wurtzite gallium mononitride [P6_3mc], Sn_Ga-V_Ga complex, charge +1, spin 3/2, about Cs symmetry, nucleus: Ga with 4 N at 1.92 to 1.95 Å, 3.91 Å from the atom with the most spin, mean of 2 alike by DFT-HSE06 (remark: the ground state is unsure) => CQ(⁶⁹Ga) -14.2 MHz, EFG asymmetry parameter η 0.33, Voronoi spin population of the atom -0.005 electrons, PAW-sphere s spin population of the atom -0.006 electrons, p-projected spin magnetization within the atom's PAW sphere -0.011 electrons, integrated d spin density inside the atomic PAW sphere 0.009 electrons
beta-gallium sesquioxide [C2/m], Be_Ga-Ti_Ga complex, charge +1, spin 1/2, on the Ga site with 4 O at a mean 1.84 Å and the Ga site with 6 O at a mean 2.00 Å, about Cs symmetry, nucleus: Ga with 4 O at 1.83 to 1.88 Å, 3.35 Å from the atom with the most spin, mean of 2 alike by r2SCAN on HSE06 geometries => CQ(⁶⁹Ga) 20.1 MHz, Voronoi spin population of the atom 0.000 electrons